DFT (r2SCAN) gives cubic Ba2CaOsO6(111) surface (Fm-3m) (outermost layer Ca, subsurface Ba) a work function of 1.57 eV.
DFT (r2SCAN) gives hexagonal SrV6O11(0001) surface (P6_3/mmc) (outermost layer SrVO3, subsurface V) a work function of 3.15 eV.
r2SCAN+rVV10 predicts that the (20-1) surface of Yb2GeSe4 (P21/m) (ending in Yb over 4 Se) has a work function of 4.31 eV.
DFT (r2SCAN) predicts that hexagonal La10Si8O3(11-20) surface (P6/mmm) (outermost layer a half-occupied layer of Si, subsurface La4Si2O) has a work function of 3.31 eV.
DFT (r2SCAN) gives cubic La2Fe2O7(111) surface (Fd-3m) (outermost layer 3 O, subsurface LaFe3) a work function of 4.46 eV.
DFT (r2SCAN) gives cubic MgTaCoIr(100) surface (F-43m) (outermost layer a half-occupied layer of MgTa, subsurface CoIr) a work function of 3.54 eV.
r2SCAN+rVV10 gives monoclinic Sn5Se6(001) surface (C2/m) (outermost layer a half-occupied layer of Sn, subsurface Se) a work function of 4.48 eV.
DFT (r2SCAN) predicts that rhombohedral La2Zn17(10-11) surface (R-3m) (outermost layer a half-occupied layer of Zn, subsurface LaZn2) has a work function of 3.69 eV.
DFT (r2SCAN) gives orthorhombic Ta4Mn3Fe(011) surface (Pmmm) (outermost layer TaMn, subsurface TaMn and TaMn) a work function of 3.86 eV.
DFT (r2SCAN) predicts that hexagonal Y6NiIn2(11-20) surface (P-62m) (outermost layer 2 Y, subsurface NiIn2) has a work function of 3.13 eV.
DFT (r2SCAN) gives the (031) surface of Hf2TiIr2In3 (Amm2) (ending in half a plane of In over In) a work function of 4.06 eV.
DFT (r2SCAN) gives tetragonal Sr2Pt3AuGa4(001) surface (P-4m2) (outermost layer a half-occupied layer of Sr, subsurface Ga) a work function of 2.16 eV.
DFT (r2SCAN) gives cubic Sr8Rh5(110) surface (Pm-3m) (outermost layer Sr (out of Sr4Rh2), subsurface Sr4Rh3) a work function of 2.39 eV.
DFT (r2SCAN) predicts that orthorhombic Ca2PdPtZn(011) surface (Imm2) (outermost layer Ca, subsurface Pt) has a work function of 3.02 eV.
r2SCAN+rVV10 gives the (0001) surface of pilsenite (Bi4Te3) (R-3m) (ending in Te over Bi) a work function of 4.71 eV.
DFT (r2SCAN) gives Remeika phase La3Rh4Sn13(111) surface (outermost layer 3 Sn, subsurface 3 Sn) a work function of 4.13 eV.
DFT (r2SCAN) gives tetragonal YIrSi3(001) surface (I4mm) (outermost layer Y, subsurface Si) a work function of 2.77 eV.
DFT (r2SCAN) gives cubic VTc(100) surface (Pm-3m) (outermost layer V, subsurface Tc) a work function of 3.88 eV.
DFT (r2SCAN) predicts that rhombohedral Fe3Rh4Zn(10-11) surface (R-3m) (outermost layer a half-occupied layer of Zn, subsurface Rh) has a work function of 4.33 eV.
DFT (r2SCAN) predicts that cubic Mn4Al13Si4(100) surface (F-43m) (outermost layer a half-occupied layer of Al, subsurface 5 Al, Al, 2 Si, 2 Mn and Al) has a work function of 4.22 eV.
DFT (r2SCAN) gives tetragonal ordered HfCoIrGa0.5Al0.5(001) surface (P-4m2) (outermost layer a half-occupied layer of CoIr, subsurface HfGa) a work function of 4.15 eV.
DFT (r2SCAN) predicts that hexagonal SrPt5(10-11) surface (P6/mmm) (outermost layer a half-occupied layer of Pt, subsurface Pt and SrPt2) has a work function of 4.63 eV.
DFT (r2SCAN) predicts that the (001) surface of CrCoPt2 (P4/mmm) (ending in CrCo over 2 Pt) has a work function of 4.15 eV.
r2SCAN+rVV10 gives monoclinic La6P3SeS2(11-2) surface (C2/m) (outermost layer La6P3SeS2, subsurface La6P3SeS2) a work function of 2.54 eV.